Calculated properties

Within the study of adsorption in HSE06 (starting from r2SCAN+rVV10's structures), a (0001) slab of β-hafnium nitride chloride is found to have a HSE06 ΔE_ads(H) of 2.28 eV.

Within the study of adsorption in HSE06 (starting from r2SCAN+rVV10's structures), the (0001) surface of Sb2TeSe2 [R-3m] is found to have a HSE06 ΔE_ads(H) of 0.97 eV.

A (301) slab of Hf3Sc2BN4 [C2/m] was studied in the study of adsorption in HSE06 (starting from r2SCAN's structures), where its HSE06 ΔE_ads(H) equals -0.692 eV.

Within the study of adsorption in HSE06 (starting from r2SCAN's structures), a (11-21) slab of Ga2Ir3Ac [P6/mmm] is found to have a HSE06 ΔE_ads(H) of -0.93 eV.

Within the study of adsorption in HSE06 (starting from r2SCAN's structures), a (210) slab of IrZrSi [Pnma] is found to have a HSE06 ΔE_ads(H) of -0.809 eV.

The (001) surface of Hf2CuSb3 [P-4m2] was studied in the study of adsorption in HSE06 (starting from r2SCAN's structures), where its HSE06 ΔE_ads(H) equals -0.19 eV, its HSE06 ΔE_ads(N) equals -0.09 eV and its HSE06 adsorption energy of H relative to that of N equals -0.10 eV.

Within the study of adsorption in HSE06 (starting from r2SCAN's structures), a (10-14) slab of HfThN2 [R-3m] is found to have a HSE06 ΔE_ads(H) of -0.74 eV, a HSE06 ΔE_ads(S) of -2.25 eV and a HSE06 adsorption energy of H relative to that of S of 1.50 eV.

Within the study of adsorption in HSE06 (starting from r2SCAN's structures), the (310) surface of InGa2N3 [Cmc21] is found to have a HSE06 ΔE_ads(H) of -1.37 eV.

A (110) slab of RhTa8 [I4/mmm] was studied in the study of adsorption in HSE06 (starting from r2SCAN's structures) (remark: on one of two sides that nearly tie), where its HSE06 ΔE_ads(H) equals -1.128 eV.

The (001) surface of Zr3Te [I-4] was studied in the study of adsorption in HSE06 (starting from r2SCAN's structures), where its HSE06 ΔE_ads(H) equals -1.05 eV.

Within the study of adsorption in HSE06 (starting from r2SCAN's structures), a (212) slab of Hf7N8 [P-1] is found to have a HSE06 ΔE_ads(H) of -0.41 eV.

The (001) surface of Zr3BiTe [P21/m] was studied in the study of adsorption in HSE06 (starting from r2SCAN's structures), where its HSE06 ΔE_ads(H) equals -0.83 eV.

Within the study of adsorption in HSE06 (starting from r2SCAN's structures), a (100) slab of Zr32C31 [Pm-3m] is found to have a HSE06 ΔE_ads(H) of -1.29 eV, a HSE06 ΔE_ads(Cl) of -2.86 eV and a HSE06 adsorption energy of H relative to that of Cl of 1.58 eV.

A (111) slab of GaNbGe [Fdd2] was studied in the study of adsorption in HSE06 (starting from r2SCAN's structures), where its HSE06 ΔE_ads(H) equals -0.45 eV, its HSE06 ΔE_ads(N) equals -0.97 eV and its HSE06 adsorption energy of H relative to that of N equals 0.52 eV.

Within the study of adsorption in HSE06 (starting from r2SCAN's structures), a (013) slab of dichromium boride (Cr2B) [Fddd] is found to have a HSE06 ΔE_ads(H) of -0.89 eV, a HSE06 ΔE_ads(N) of -0.95 eV and a HSE06 adsorption energy of H relative to that of N of 0.06 eV.

Within the study of adsorption in HSE06 (starting from r2SCAN's structures), a (130) slab of AlHf3N [Cmcm] is found to have a HSE06 ΔE_ads(H) of -1.33 eV.

A (10-11) slab of Ni15Sr2Li2 [R-3m] was studied in the study of adsorption in HSE06 (starting from r2SCAN's structures), where its HSE06 ΔE_ads(H) equals -0.77 eV, its energy of adsorption of CO from the Heyd–Scuseria–Ernzerhof (HSE06) functional equals -1.727 eV and its HSE06 adsorption energy of H relative to that of CO equals 0.96 eV.

The (10-10) surface of Nb5Ge3B [P63/mcm] was studied in the study of adsorption in HSE06 (starting from r2SCAN's structures), where its HSE06 ΔE_ads(H) equals -1.05 eV, its HSE06 ΔE_ads(N) equals -1.26 eV and its HSE06 adsorption energy of H relative to that of N equals 0.22 eV.

Within the study of adsorption in HSE06 (starting from r2SCAN+rVV10's structures), a (100) slab of Al4GaSb5 [Imm2] is found to have a HSE06 ΔE_ads(H) of 0.52 eV.

Within the study of adsorption in HSE06 (starting from r2SCAN's structures), a (0001) slab of GaSiTe [R-3m] is found to have a HSE06 ΔE_ads(H) of 1.93 eV.

The (102) surface of Cu2BeSiTe4 [I-42m] (slab: large) was studied in the study of adsorption in HSE06 (starting from r2SCAN+rVV10's structures) (remark: at this coverage), where its HSE06 ΔE_ads(H) equals -0.71 eV.

A (010) slab of In2PdLa [Cmcm] was studied in the study of adsorption in HSE06 (starting from r2SCAN's structures), where its HSE06 ΔE_ads(H) equals -0.26 eV, its HSE06 ΔE_ads(S) equals -2.147 eV and its HSE06 adsorption energy of H relative to that of S equals 1.89 eV.

Within the study of adsorption in HSE06 (starting from r2SCAN's structures), a (110) slab of Ga2CuRu [Cmme] is found to have a HSE06 ΔE_ads(H) of -0.57 eV, a HSE06 ΔE_ads(N) of 0.43 eV and a HSE06 adsorption energy of H relative to that of N of -1.00 eV.

The (001) surface of Sr2Pd3Sb3 [Immm] was studied in the study of adsorption in HSE06 (starting from r2SCAN's structures) (remark: on one of two sides that nearly tie), where its HSE06 ΔE_ads(H) equals 0.239 eV and its HSE06 adsorption energy of H relative to that of CO equals 0.61 eV.